{"compound": "Si-site As at the commensurate B20 CoSi(001)/TiN(111) heterointerface, N-terminated on the TiN side", "system": "solute at its lowest-energy site, one per 1.15 nm², with TiN strained 1.5% and -2.4% to fit a 6:15 surface-cell match at 0° rotation", "method": "r2SCAN meta-GGA", "remark": "an idealized interface, with no sites tried inside the TiN; r2SCAN probably overstates its magnetism; may not be fully relaxed; the host has moments that may be an artifact; the interface was relaxed in a higher electronic state", "shortest As-Co distance from the solute [Å]": 2.24, "shortest As-Si distance from the solute [Å]": 2.69, "shortest As-N distance from the solute [Å]": 2.76, "q_Bader of the As solute [e]": -0.12, "volume of the Voronoi polyhedron around the As solute [Å^3]": 12.0}